Task: estimate the r²SCAN+rVV10 result for polar orthorhombic (Pca21) ZrO2 with Nd on 6.25% of the cation sites and compensating vacancies on 1.56% of the O sites ((001) film at 0% biaxial strain, one quasi-random Zr30Nd2O63 cell).
Answer: effective number of nearest neighbors of Nd 6.5, mean bond length of neodymium atoms 2.351 Å, effective number of nearest neighbors of Zr 6.6, mean bond length of zirconium atoms 2.144 Å, effective number of nearest neighbors of O 3.3 and mean bond length of oxygen atoms 2.149 Å

Task: estimate the r²SCAN+rVV10 result for perovskite SrTiO3 with 3 Sr replaced by Nd and 3 Ti by Al in a supercell of 8 formula units (SQS, no configurational averaging, zero stress, space group: P1) (remark: not checked against measurements).
Answer: effective number of neighbours coordinating neodymium 10.2, maximum deviation of neodymium from its ideal crystallographic position 0.19 Å, avg. bond distance for Ti 1.945 Å, shortest Ti–X bond (X = any bonded atom) 1.912 Å, effective number of neighbours coordinating titanium 6 and maximum deviation of titanium from its ideal crystallographic position 0.03 Å